At the PBEsol level, K on the Y site (K_Y) in wakefieldite (YVO4) (1/6 substitution) shows a substitutional energy of 10.65 eV.
According to HSE06, the barium ruthenium aluminum oxide Ba2RuAlO6 (Fm-3m) (remark: not the ground state) has a theoretical largest energy gap near the Fermi level of 1.834 eV, a theoretical HOMO-LUMO energy gap ΔE_HL of 1.834 eV and a maximum site-projected spin moment of 2.030 μB.